| compound | symmetry | system | functional | result |
|---|---|---|---|---|
| rhombohedral ScLaB2S6 | R-3 | on the lattice of LuScB2S6 | DFT (PBEsol) | mh* (harmonic average over directions) 0.602 m_e |
| cubic Sc3BSn | Pm-3m | +1% uniaxial strain along [111] | DFT (PBE) | strain energy 0.867 meV per atom; σ (uniaxial, tension positive) 1.431 GPa |
| trigonal Cu3VTi2 | P3m1 | - | PET-OMat-S (machine-learned potential) | lowest optical phonon frequency at Γ (imaginary shown as negative) -42.60 cm⁻¹ |
| AlN | - | +1.2% uniaxial strain along [11-20] | DFT (PBE) | strain energy 1.454 meV per atom; σ (uniaxial, tension positive) 3.719 GPa |